According to RPBE, N diffusion along the coincidence interface of Cu(111) with N-terminated WC-type TaN(0001) (coincidence-site match of 4:3 surface cells, θ = 30°, TaN strain -0.6%, -0.6%) (remark: the same calculation in r2SCAN missed its lab check; an idealized interface) has a relative energy of substitutional N, referenced to the most stable N state there of 0.00 eV and an interstitial N energy relative to the most stable N site there of 0.00 eV.

According to RPBE, N diffusion along the coincidence interface of Mo(110) with Ru(0001) (matched at 15:16 surface cells, rotated by 24.7°, Ru strained by 3% and 0.9%) (remark: the same calculation in r2SCAN missed its lab check; an idealized interface) has a relative energy of substitutional N, referenced to the most stable N state there of 0.72 eV and an interstitial N energy relative to the most stable N site there of 0.00 eV.